{"compound": "Zn₃Nb₃N", "space_group": "Fd3̄m, No. 227", "system": "element: N", "method": "r2SCAN, harmonic", "RMS displacement of N along one axis at 298 K (r2SCAN) [Å]": 0.066}